r²SCAN with HSE06 band edges predicts that N on F's site in rhombohedral YOF (space group R-3m) (remark: the host's gap may be too narrow) has a trap level Et − Ev (3+/2+) of 1.35 eV, a trap depth Ec − Et (3+/2+) of 5.28 eV, a trap level Et − Ev (2+/+) of 2.02 eV, a trap depth Ec − Et (2+/+) of 4.61 eV, a trap level Et − Ev (+/−) of 2.77 eV and a trap depth Ec − Et (+/−) of 3.86 eV.
harmonic transition-state theory on RPBE//rev-vdW-DF2 gives the reaction N2H4* → NH2NH* + H* on Ru(0001) precovered with 1.9 acac per nm² (1.59 nm² cell, acac: acetylacetonate) (remark: the barrier may be far too high, as the path may not begin at the reactant's lowest pose) a log10 k_fwd (s⁻¹) at 200 °C of -1.5, a log10 k_fwd (s⁻¹) at 300 °C of 1.2, a log10 k_fwd (s⁻¹) at 400 °C of 3.2 and a log10(k_rev/s⁻¹) at 300 °C, per site at unit coverages of 2.6.
optB88-vdW//rev-vdW-DF2 predicts that NO adsorbate on RuAl(100), Al-terminated (remark: the same calculation in rev-vdW-DF2 missed its lab check on binding energies) has a harmonic Gibbs free energy of adsorption at 10 Pa and 200 °C of -2.14 eV, a harmonic Gibbs free energy of adsorption at 10 Pa and 300 °C of -1.88 eV and a harmonic Gibbs free energy of adsorption at 10 Pa and 400 °C of -1.62 eV.
LAK gives I (space group Immm) (r2SCAN structure, axes a < b < c) (remark: without dispersion, so weakly bound layers or chains may lie too far apart; the lattice has imaginary phonons at 295 K in one or more functionals) a Sharvin conductance per unit area through the (001) plane of 0.0268 ×10¹⁵ S/m², a Sharvin conductance per unit area through the (100) plane of 0.717 ×10¹⁵ S/m², a Sharvin conductance per unit area through the (010) plane of 0.304 ×10¹⁵ S/m², a Sharvin conductance per unit area through the (110) plane of 0.630 ×10¹⁵ S/m², a Sharvin conductance per unit area through the (101) plane of 0.670 ×10¹⁵ S/m² and a Sharvin conductance per unit area through the (011) plane of 0.273 ×10¹⁵ S/m².
HSE06-D3(BJ)//r²SCAN+rVV10 gives the reaction Hf(MeCp)2Me(OMe) → Hf(MeCp)2(OMe)* + Me* (Hf(MeCp)2Me(OMe) = methoxo(methyl)bis(methylcyclopentadienyl)hafnium) on a-HfO2 with an OH site density of 6.7 sites/nm² (slab cell with a surface area of 1.19 nm²) (remark: r2SCAN+rVV10 missed its lab check on barriers; a lower path may exist; one patch of a glass that a learned potential made; other bonds change too) an activation energy from the adsorbed state of 1.77 eV and a TS energy relative to separated reactants of -0.09 eV.
r²SCAN+rVV10 with PBEsol's Born charges and ε∞ gives anatase TiO2 with 1 Sn for Ti in 16 formula units (stress-free, space group P-4m2, the ideal anatase cell's axes a ≤ b, single domain at 0 K and fixed strain) (remark: this method missed its lab check) a dielectric constant along b between fields of ±1 MV/cm of 55.7, an induced dielectric polarization P_ind (E ∥ b, 1 MV/cm) of 4.84 μC cm⁻² and a stored energy density ∫E dP from 0 to 1 MV/cm along b of 2.43 J/cm³.
HSE06-D3(BJ)//r²SCAN+rVV10 with a ωB97M-V cluster correction gives the etch step (*N)2(*NH)Zr(NH2) + HF(g) → (*N)2(*NH)ZrF + NH3(g) (HF replacing NH2; Zr in place of the reacting Si atom; the site also has a dative bond to *NH) on β-Si3N4(0001) with a mixed termination of 6.0 NH2 nm⁻² and 6.0 NH nm⁻² (1.50 nm² slab model) (remark: r2SCAN+rVV10 missed its lab check on barriers; a barrierless path may exist; a higher saddle may lie on the way; the saddle covers only a later part of the step; the saddle may be that of another motion) a ΔE‡ relative to the initial state of the path of 0.31 eV, a barrier height relative to the separated reactants of -1.59 eV and an overall activation barrier including desorption (largest uphill energy difference from any state to a later one) of 0.52 eV.
ωB97M-V//ωB97X-D3(BJ) gives NC4H8 neutral loss (SnCl3(NC4H8)⁻ → SnCl3⁻, gas phase) (ligand: pyrrolidino) (remark: not checked against measurements) a dissociation energy at 0 K of 0.38 eV.